Calculated properties

At the SevenNet-0 (machine-learned potential) level, a neutral Os-site vacancy in β-pyrochlore CsOs2O6 (36-atom cell, from the pure elements) shows a formation enthalpy of 3.43 eV.

At the PET-OMat-S (machine-learned potential) level, a neutral Te-site vacancy (next to 3 Nb) in WNbSe2Te2 (P3m1) (24-atom cell, from the pure elements) (remark: doubtful: it includes the strain energy of another functional's geometry) shows a formation enthalpy of 1.70 eV.

At the PET-OMat-S (machine-learned potential) level, a neutral Si vacancy in ZrGe3Si2N8 (R-3m) (28-atom cell, from the pure elements) shows a formation enthalpy of 9.24 eV.

At the PBEsol+D3 level, a neutral O-site vacancy in GeO2 (P43212) (24-atom cell, O-rich) (remark: doubtful: it includes the strain energy of another functional's geometry) shows a formation enthalpy of 2.94 eV.

At the WC level, a neutral Al-site vacancy in wurtzite AlAs (P63mc) (48-atom cell, As-rich) (remark: doubtful: it includes the strain energy of another functional's geometry) shows a formation enthalpy of 3.00 eV.

According to GGA-PBEsol, a neutral Bi-site vacancy in scheelite-type BiAsO4 (24-atom cell, from the pure elements) (remark: doubtful) has a formation enthalpy of 8.22 eV.

At the SevenNet-l3i5 (machine-learned potential) level, a neutral O-site vacancy (site 6 of 6) in Hf3ZrO8 (Amm2) (24-atom cell, from the pure elements) shows a formation enthalpy of 6.33 eV.

According to r²SCAN, a neutral native Sb interstitial in rosiaite-type SrSb2O6 (27-atom cell, from the pure elements) (remark: doubtful: it includes the strain energy of another functional's geometry) has a formation enthalpy of 3.90 eV.

At the MACE-MPA-0+D3(BJ) (machine-learned potential) level, a neutral Cu interstitial defect in antifluorite Na2O (48-atom cell, O-rich) shows a formation enthalpy of 2.63 eV.

At the GGA-PBE level, a neutral Si vacancy (site 2 of 2) in SnSi3O8 (Cmmm) (24-atom cell, from the pure elements) (remark: doubtful: it includes the strain energy of another functional's geometry) shows a formation enthalpy of 12.92 eV.

According to SevenNet-0 (machine-learned potential), a neutral O interstitial defect in IrPtPd2Si4 (Pm) (32-atom cell, from the pure elements) has a formation enthalpy of -1.18 eV.

At the GGA-PBE level, a neutral Te-on-Se antisite (next to 3 W) in WMoSe2Te2 (P3m1) (24-atom cell, from the pure elements) (remark: doubtful: it includes the strain energy of another functional's geometry) shows a formation enthalpy of 0.76 eV.

At the GGA-PBE level, a neutral Ga-site vacancy in a sheet of GaTe (36-atom cell, Te-rich) shows a formation enthalpy of 1.45 eV.

According to GGA-PBE, neutral antisite Al on the In sublattice (site 2 of 3) in In3AlO6 (R3) (40-atom cell, from the pure elements) has a formation enthalpy of -2.91 eV.

According to PET-OMat-S (machine-learned potential), a neutral Te vacancy (3-fold site) in GeSb2Se2Te2 (R3m) (28-atom cell, from the pure elements) (remark: doubtful: it includes the strain energy of another functional's geometry) has a formation enthalpy of 1.23 eV.

At the MACE-MPA-0 (machine-learned potential) level, a neutral N-site vacancy (site 1 of 8) in InAlN2 (P3m1) (48-atom cell, from the pure elements) shows a formation enthalpy of 4.54 eV.